Calculated properties

Compound  Case  Functional  Remark  Hf 4f7/2 chemical shift referenced to the substrate's own Hf 4f7/2 line [eV]
amorphous HfO$_2$ bearing 6.7 OH groups per square nanometer  surface Hf atom (bonded to 5 O, and to O of the adsorbate; 2.4 Å below the adsorbate-free surface's top heavy atom) beside intact adsorbed CF3COOH, coverage 0.84 × 10¹⁴ cm⁻²  PBEsol ΔSCF on r2SCAN+rVV10 geometries  its lab check passed, but had no case like this; one small patch, and a learned potential made the glass; at best metastable, as a reacted form is lower; a bond of the surface opens; less sure for a transition metal in a compound  0.27